DFT results

Crystal  Space group  System  Method  Remark  mh* (harmonic average over directions) [m_0]
2H ε-gallium(II) selenide  -  2D sheet, 4 ML  PBE+D3  -  1.742
trigonal Ca2AsBr  No. 156  -  DFT-PBEsol  doubtful  1.004